Simulation summary

compound  space group  case  method  remark  result
α-cristobalite SiO2(101) with 4.9 single silanols per nm²  -  band of the O-H stretch of hydrogen-bonded OH bonded to Si (one mode per cell) at the reacting site before the step O-MoCl4* + BEt3 → O-MoEtCl3* + BEt2Cl (earlier: MoCl5 binds at O-H and loses Cl as HCl), 1.6 nm² cell  r²SCAN+rVV10  -  mean length of the bonds involved in the stretch 0.969 Å; Cartesian harmonic force constant k coupling the two atoms along their bond 45.4 eV/Å²; H···Cl H-bond distance 2.28 Å
bixbyite yttria  -  N(O)–Al(Y), charge 0, spin 1/2, on the Y site with 6 O at a mean 2.28 Å, about C1 symmetry, nucleus: Al with 3 O at 1.84 to 1.88 Å and 1 N at 1.95 Å, part of the defect, 1.95 Å from the atom with the most spin  HSE06  the isotropic part lacks core polarization  ²⁷Al Fermi contact coupling A_iso -35.3 MHz; ²⁷Al dipolar hyperfine coupling b (A_∥ = a_iso + 2b) -0.69 MHz
a-Ga2O3 with interstitial H  -  mean over samples  HISS + transition-state theory with r²SCAN prefactors  a learned potential made the glass; the activation energy is too high, to judge by measurements  trap-limited defect diffusivity at 100 °C as log10(D in cm²/s), E_F at the CBM, trapping in charge state -1 -29.1; trap-limited defect diffusivity at 200 °C as log10(D in cm²/s), E_F at the CBM, trapping in charge state -1 -23.2; trap-limited defect diffusivity at 300 °C as log10(D in cm²/s), E_F at the CBM, trapping in charge state -1 -19.4; trap-limited defect diffusivity at 400 °C as log10(D in cm²/s), E_F at the CBM, trapping in charge state -1 -16.7
monoclinic hafnia  -  Ta(Hf)–Sn(Hf), net spin 1 μB at charge 0 and 0 μB at charge -1  DD-r²SCAN  one charge is never the lowest (negative U); such barriers missed their lab check, and real ones can be far lower  Marcus barrier for conduction-band electron capture by the 0 charge state 0.16 eV
a shorted capacitor of wurtzite Al0.67Sc0.33N (0001) between Mo(110) electrodes  -  8 cation planes thick, ordered alloy with zigzag chains of the rarer cation, bcc Mo strained to fit the film, single domain, with 1/3 F added for each outermost cation at its top interface, polarized away from the top interface  r²SCAN+rVV10  the same calculation in HSE06 missed its lab check; an interface reacted  Schottky barrier for electrons Φ_Bn (P away from the contact) 1.09 eV; E_C − E_F at the interface that the polarisation points towards 1.39 eV; p-type Schottky barrier with polarisation pointing away from the interface 2.16 eV; hole barrier height for polarization directed toward the interface 1.86 eV
β-Si3N4(0001) with 6.0 NH2 and 6.0 NH per nm²  -  reaction N-H* + Y(MeCp)3 → N-Y(MeCp)2* + MeCpH (first ligand exchange), 1.50 nm² cell  transition-state theory on rev-vdW-DF2//r²SCAN+rVV10  r2SCAN+rVV10 missed its lab check on barriers  log10 of the first-order rate constant in s⁻¹ for barrier crossing from the adsorbed state at 100 °C -8.4; log10 of the first-order rate constant in s⁻¹ for barrier crossing from the adsorbed state at 200 °C -4.0; log10 of the first-order rate constant in s⁻¹ for barrier crossing from the adsorbed state at 300 °C -1.1; log10 of the first-order rate constant in s⁻¹ for barrier crossing from the adsorbed state at 400 °C 0.9
HZO  Pc  Vac(O)–W(Hf), polar orthorhombic phase, Hf and Zr in alternate (001) planes, charge -1, spin 1/2, on the O site with 1 Hf and 2 Zr at a mean 2.11 Å, about C1 symmetry, nucleus: Zr with 6 O at 2.02 to 2.27 Å, 3.1 Å from the atom with the most spin  PBEsol on HSE06 geometries  hardly checked against measurements for such a metal; this charge is never the stable one; the ground state is unsure; the isotropic part is numerically unsure by about 3 MHz; the isotropic part lacks core polarization  ⁹¹Zr isotropic hyperfine coupling constant -1.74 MHz
gallium nitride  -  P(N)–Fe(Ga), charge +1, spin 2, about C3v symmetry, nucleus: Ga with 4 N at 1.94 to 1.96 Å, 3.24 Å from the atom with the most spin, mean of 6 alike  r²SCAN on HSE06 geometries  may be spin-contaminated; the isotropic part lacks core polarization; in a test radical the isotropic part was over 25% off the all-electron value  A_iso(⁶⁹Ga) 11.9 MHz; Ga-69 dipolar hyperfine constant A_dip (A∥ = A_iso + 2A_dip) 1.58 MHz
O2 adsorbed on bare W-terminated WC(0001)  -  coverage 1.14 per nm², reacted: split into 2 × O (on W), 1 O-O bond opened  vdW-DF2  the same calculation in r2SCAN+rVV10 missed its lab check; other products may be lower  reactive adsorption energy from the gas (negative if exothermic) -9.27 eV
parallel heterobilayer of CdCl2 on ZrSe2 in the stacking midway between AbC AbC and AbC BcA  -  sites lettered from the bottom, anions in capitals, strained to a common lattice  r²SCAN+rVV10  not checked against measurements  E_rel (reference: AbC AbC stacking) 16.96 meV per unit cell; vertical separation between the closest atomic planes of neighboring layers 3.213 Å; out-of-plane potential difference (top minus bottom, in vacuum) 54.4 mV
ligand-exchange pathway from ReCl5 + BH3 to ReHCl4 + BH2Cl in the gas phase  -  -  ωB97M-V//ωB97X-D3(BJ) (ωB97X-V for some structures)  -  κ_Eck at 100 °C for the highest-lying TS 1; κ_Eck at 200 °C for the highest-lying TS 1; κ_Eck at 300 °C for the highest-lying TS 1; κ_Eck at 400 °C for the highest-lying TS 1
hafnon (hafnium silicate)  -  Ti(Hf)–P(Si), charge -1, spin 1, about Cs symmetry, nucleus: O with 1 Si at 1.60 Å, 1 Hf at 2.12 Å and 1 Ti at 2.13 Å, 2.13 Å from the atom with the most spin  PBEsol on HSE06 geometries  -  isotropic hyperfine parameter a for ¹⁷O 6.44 MHz; electron–nuclear dipolar coupling constant T for ¹⁷O (A∥ = A_iso + 2T) -0.10 MHz; C_Q(¹⁷O) -2.57 MHz; N↑ − N↓ in the atom's Voronoi cell 0.045 electrons
m-zirconium dioxide  -  In(Zr) center, charge +1, spin 1, about C1 symmetry, nucleus: O with 3 Zr at 2.04 to 2.22 Å, 2.84 Å from the atom with the most spin  HSE06  a lower, rearranged state exists  isotropic hyperfine parameter a for ¹⁷O -2.87 MHz; electron–nuclear dipolar coupling constant T for ¹⁷O (A∥ = A_iso + 2T) -2.92 MHz; C_Q(¹⁷O) -1.22 MHz; asymmetry parameter of the electric-field-gradient (EFG) tensor 0.86; N↑ − N↓ in the atom's Voronoi cell 0.032 electrons; net s-electron spin within the atom's projector augmented-wave sphere 0.001 electrons
alpha-aluminum oxide  -  Vac(O)–Hf(Al), charge +1, atom: Al with 5 O at 1.84 to 1.99 Å, 1.9 Å from the defect  r²SCAN  the vacancy's electrons may be shared out unevenly  net Bader charge on Al in the ground state 2.31 e; Δq_Bader(Al) relative to the pristine bulk -0.20 e
an O vacancy near the interface of Al2O3 on cation-terminated In0.5Ga0.5As(001)  -  1.0 Å into the amorphous Al2O3 from interface 1, the upper cation-terminated (001) face of In0.5Ga0.5As against Al2O3, total charge 0, reaction: the O vacancy + H2 → 2 H on its cations  r²SCAN  one path at one site in one model; not checked against measurements  E_a (forward) 0.30 eV; E_TS − E_FS 1.70 eV; reaction energy -1.40 eV
molybdenum  Im-3m  ordered alloy with aluminum at a site fraction x = 1/16 on the molybdenum sublattice, neutral Mo15Al cell of symmetry Pm-3m, in tension along [100], other stresses relaxed  r²SCAN  -  ε_trans along [010] at ε_axial = +13.6% -3.8 %; ε_trans along [010] at ε_axial = +15% -4.4 %; ε_trans along [010] at ε_axial = +17.5% -5.4 %